Compound; Symmetry; Case; Functional; Remark; Result; experiment
BaMgAgGa; R3m, No. 160; at p = 6 GPa; DFT (r2SCAN); -; calculated band gap 0.00 eV; -
ZnIn₂GeO₆; R3, No. 146; uniaxially strained by -1.6% along [0001]; hybrid DFT (HSE06); -; "lattice constant a 5.287 Å; lattice constant c 13.78 Å; density 6.926 g/cm³; mean distance to the nearest neighbour 1.959 Å; shortest distance from In to its first shell of neighbours 2.107 Å; longest distance from In to its first shell of neighbours 2.243 Å"; -
CoAg; R3̄m, No. 166; at p = 4 GPa; DFT-LDA; -; "density of states within about 0.2 eV of the Fermi level 1.209 states/eV per atom; mean Fermi velocity 3.080 10⁵ m/s; spin polarisation near the Fermi level -74.61 %; largest spin moment on one atom 1.672 μB; magnetocrystalline anisotropy (positive for an easy axis) -0.102 meV/atom; magnetocrystalline anisotropy per volume (positive for an easy axis) -1.224 MJ/m³"; -
chalcopyrite cadmium germanium diphosphide; I4̄2d, No. 122; -; r2SCAN-L; -; energy of formation -0.15 eV per atom; formation enthalpy -97.2 kJ/mol
Hf₂SnS₅Te; P3m1, No. 156; +4.5% biaxial strain parallel to (0001); DFT-LDA; -; density of states within about 0.2 eV of the Fermi level 0.086 states/eV per atom; -
FeCoSn; P3m1; -; PET-OMat-S (machine-learned potential); -; volume 14.1 Å³ per atom; -
W₅Ni; Cmmm, No. 65; -; PBEsol+DMFT; -; calculated band gap 0.00 eV; -
HfPtTe₄; P1, No. 1; -; r2SCAN+D3(BJ); -; density of states within about 0.4 eV of the Fermi level 0.202 states/eV per atom; -
Sr₂OTe; P4/nmm, No. 129; at p = 6 GPa; MS2; -; median energy of the optical transitions 6.124 eV; -
FeNiSe₂; Pnnm, No. 58; -; vdW-DF2; doubtful: it includes the strain energy of another functional's geometry; energy of formation 0.19 eV per atom; -
AlB₂N₂Sb; P3m1, No. 156; -; hybrid DFT (HSE06); -; calculated band gap 0.00 eV; -
Ti₂WMoCo₈; P3m1, No. 156; -; DFT (PBEsol); -; bulk modulus 244 GPa; -
BaRhPb₃; I4mm, No. 107; -; DFT (r2SCAN); -; volume 29.3 Å³ per atom; -
ZrHfSi; I4/mmm, No. 139; at the lattice parameters of ZrTiSi; TM; -; density of states within about 0.2 eV of the Fermi level 0.514 states/eV per atom; -
SmPd₃B; Pm3̄m, No. 221; -; DFT (PBEsol); -; net moment 1.11 μB per atom; -
Lu₃NbO₇; Pnma, No. 62; -; DFT (PBEsol); -; volume 12.5 Å³ per atom; -